DFT results

* Na2O2 (Immm): r2SCAN+rVV10 static dielectric constant 4
* Th3N4 (thorium nitride) (R-3m, rhombohedral): r2SCAN+rVV10 static dielectric constant 48
* ThCN (C2/m, monoclinic): r2SCAN+rVV10 static dielectric constant 19
* LiAsTe2 (Cc, monoclinic): r2SCAN+rVV10 static dielectric constant 25
* TlNbCl6 (thallium niobium chloride) (C2/c, monoclinic): r2SCAN+rVV10 static dielectric constant 20
* LuAgS2 (lutetium silver sulfide) (I4_1md, tetragonal): r2SCAN+rVV10 static dielectric constant 20
* fischesserite (Ag3AuSe2): r2SCAN+rVV10 static dielectric constant 21
* KCu3Te2 (potassium copper telluride) (C2/m, monoclinic): r2SCAN static dielectric constant 14
* zircon-type ScVO4: PBEsol static dielectric constant 18
* scheelite-type LuPO4: r2SCAN static dielectric constant 12
* LiTaO2 (lithium tantalum oxide) (R3m, rhombohedral): r2SCAN static dielectric constant 14
* Li2Si7O15 (Aem2): r2SCAN+rVV10 static dielectric constant 4